Calculated properties

1. reaction Rh(CH2CHCHCH2)(Cp)* → Rh(cyclo[CCHCHCHCH])(CH2CHCHCH2)* + H* on Rh(211) precovered with 11.2 H per nm², slab area 1.78 × 10⁻¹⁴ cm² per cell: rev-vdW-DF2 C-H distance in the transition state (breaking bond) 1.70 Å, magnitude of the transition state's imaginary frequency (rigid slab) 636 cm-1, net Bader charge on the adsorbate in the transition state -0.04 e, zero-point correction to the forward barrier -0.11 eV
2. reaction Ir(C2H4)2(Cp)* → Ir(cyclo[CCHCHCHCH])(C2H4)2* + H* on Ir(211) precovered with 1.6 (Cp) per nm², slab area 1.82 × 10⁻¹⁴ cm² per cell: rev-vdW-DF2 C-H distance in the transition state (breaking bond) 1.40 Å, magnitude of the transition state's imaginary frequency (rigid slab) 726 cm-1, net Bader charge on the adsorbate in the transition state -0.50 e, zero-point correction to the forward barrier -0.18 eV